Calculations on monoclinic YNi9Si3 (space group C2/m) with r2SCAN yield a density of 7.61 g/cm³, an E_hull (compound itself excluded from the hull) of 62 meV atom⁻¹, a cohesive energy of 5.08 eV/atom and a density of states at the Fermi level of 0.64 per eV per atom.

With r²SCAN+rVV10, we obtain for the (001) surface of GdO(NO2) (space group Cmme) (remark: the crystal distorts in a learned potential) a depth of the conduction band minimum below the vacuum level in semilocal DFT of 5.38 eV and an ionisation energy I at the semilocal level of 7.62 eV.